Simulation summary

HNSr (Cmcm), (001) face, 10.8 Å thick by GGA-PBEsol → surface energy 0.33 J/m2
O5S2Sm2Ti2 (I4/mmm), (101) face, 7.5 Å thick by MACE-MPA-0 (machine-learned potential) → surface energy 0.88 J/m2
BaCaF2 (R-3m), (10-10) face, 6.3 Å thick by SOGGA (remark: doubtful: it includes the strain energy of another functional's geometry) → surface energy 0.54 J/m2
Ni3Sb2Sn2 (Cm), (010) face, 6.0 Å thick by r2SCAN+rVV10 → surface energy 1.19 J/m2
Fe2MnPt8 (C2/m), (100) face, 13.3 Å thick by GGA-PBEsol → surface energy 2.32 J/m2
Pt2GeBi (Pbcm), (010) surface, 7.3 Å film by PET-MAD-S 1.6 (machine-learned potential) → surface energy 0.77 J/m2
S2Sc3Se (Immm), (001) face, 5.6 Å thick by r²SCAN → surface energy 1.25 J/m2
CaInN (P4/nmm), (110) face, 10.2 Å thick by HSE (remark: doubtful: it includes the strain energy of another functional's geometry) → surface energy 0.43 J/m2
Ag2Mg3Rh (P4/mmm), (101) face, 9.1 Å thick by r2SCAN+SOC → surface energy 1.33 J/m2
HfPo (P63/mmc), (11-20) face, 9.3 Å thick by HSE (remark: doubtful: it includes the strain energy of another functional's geometry) → surface energy 0.70 J/m2
CsCl-type IrSc, (110) face, 13.5 Å thick by r2SCAN+rVV10 → surface energy 2.27 J/m2
ZnAs2 (P43212), (001) surface, 14.5 Å film by r²SCAN → surface energy 0.44 J/m2
SrPdSb (P63/mmc), (11-20) surface, 4.5 Å film by HSE (remark: doubtful: it includes the strain energy of another functional's geometry) → surface energy 0.84 J/m2
Mo4TaW5 (P4/mmm), (110) face, 8.9 Å thick by EAM (force field) → surface energy 2.34 J/m2
tetragonal yttrium fluorosulfide, (100) face, 14.9 Å thick by SG4 (remark: doubtful: it includes the strain energy of another functional's geometry) → surface energy 0.80 J/m2
AgSiY (Pnma), (010) face, 8.3 Å thick by HSE (remark: doubtful: it includes the strain energy of another functional's geometry) → surface energy 1.51 J/m2